DFT results

| Crystal | Symmetry | Case | Method | Result | observed |
|---|---|---|---|---|---|
| cadmium oxide | No. 87 | +2.4% uniaxial strain along [100] | DD-r²SCANH | theoretical smallest direct gap 2.120 eV | unstrained CdO (phase not stated): smallest direct gap = 2.28 eV (100 K, thermoreflectance) |
| SnGeS2Se2 | No. 12 | - | rVV10 | theoretical band gap 0.00 eV | - |
| ZnBeTe2 | No. 160 | +1.2% biaxial strain in the (0001) plane | r2SCAN | lattice constant a 4.216 Å; lattice constant c 20.34 Å; density 5.244 g/cm³; mean distance to the nearest neighbour 2.512 Å; shortest distance from Te to its first shell of neighbours 2.444 Å; longest distance from Te to its first shell of neighbours 2.637 Å | - |
| Al3GaAs3Sb | No. 8 | -1.5% biaxial strain in the (100) plane | PBEsol | volume 23.7 Å³/atom | - |
| Ni5Nb | No. 216 | at 2 GPa | PET-OMat-S (machine-learned potential) | lowest optical phonon at the zone centre (negative if imaginary) 75.95 cm⁻¹ | - |
| zinc-blende ZnS | F-43m | +0.8% biaxial strain in the (110) plane | vdW-DF3-opt1 | energy relative to the unstrained cell 1.089 meV/atom; mean in-plane stress, positive in tension 1.149 GPa | - |
| ZnHg4Se2Te3 | No. 160 | -2% biaxial strain in the (11-20) plane | r2SCAN | energy relative to the unstrained cell 5.394 meV/atom; mean in-plane stress, positive in tension -1.387 GPa | - |
| boron nitride | No. 216 | +2% uniaxial strain along [001] | LDA | energy relative to the unstrained cell 5.398 meV/atom; uniaxial stress, positive in tension 15.11 GPa | - |